DFT results

When AlN(10-10), with one OH on each top Al and one H on each top N, after adsorbing 1.1 HCl per nm² (0.93 nm² cell) is calculated with r²SCAN+rVV10 (remark: from a provisional projection; the starting surface has a lower form), the ⟨ICOHP⟩ of intact Al–N back bonds, before modification, surface Al sites taking up 1 added Cl is -5.43 eV and the final-state average ICOHP of the unbroken back bonds to N of surface Al atoms having 1 added Cl neighbours is -5.53 eV.
We ran r²SCAN+rVV10 on a rearranged form of bare β-Si3N4(0001), after replacing 2 N by 3 O at 4.0 places per nm² (1.50 nm² cell) (remark: a rebuilt layer, which a real surface needn't reach; from a provisional projection) and found that its ⟨ICOHP⟩ of intact Si–N back bonds, before modification, surface Si sites taking up 1 added O is -7.75 eV and its final-state average ICOHP of the unbroken back bonds to N of surface Si atoms having 1 added O neighbours is -8.15 eV.